At the DFT-r2SCAN level, Zn2Ge2P3Sb (C2) (remark: without LO-TO splitting) shows a top zone-centre optical mode of 371 cm-1.

According to r2SCAN+SOC, SrMgCu2Si2 (P-3m1) has a volume per atom of 18.2 Å^3/atom.

At the DFT-r2SCAN level, Ti4Pd (I4/mmm) shows a lowest Γ-point phonon frequency excluding acoustic modes (imaginary reported as negative) of 125.7 cm-1.

At the DFT-HSE06 level, Ba3Sc2ZrS5O4 (P1) (remark: doubtful: the cell and its end members may not have kept one structure) shows a mixing enthalpy with respect to P-3m1 Ba3Sc2ZrO9 and P-3m1 Ba3Sc2ZrS9 of -193.0 meV atom⁻¹.

According to r2SCAN+rVV10, LuCuNO (P4/mmm) has a volume per atom of 11.5 Å^3/atom.

According to PET-OMat-S (machine-learned potential), BaMg2Cu2 (I4/mmm) (ε_[001] = -0.75%, uniaxial) has a volume per atom of 23.8 Å^3/atom.

According to DFT-r2SCAN, BaAgGa (P4/nmm) has a ρph(300 K) in the ab plane of 51.65 μΩ·cm, a c-axis electron-phonon resistivity at room temperature of 335.6 μΩ·cm, an e-ph coupling constant of 0.800 and a mean free path of electrons at room temperature of 2.665 nm.

According to DFT-PBEsol, Sc2InN3 (P-3m1) (ε_biax = -3.6% in the (0001) plane) has a ΔE vs. the undeformed cell of 47.51 meV atom⁻¹ and a mean in-plane stress σ∥ (positive = tensile) of -19.01 GPa.